Calculated properties

## WC-type NbN, at a pressure of 7.5 GPa
DFT-HSE06 results
calculated band gap: 0.00 eV
experimental value: NbN (δ, cubic, Fm-3m) at ambient pressure: band gap = 0 eV (a metal, no gap)

## Li2PdF3Br [Amm2]
AM05 results
ΔEf: -1.83 eV per atom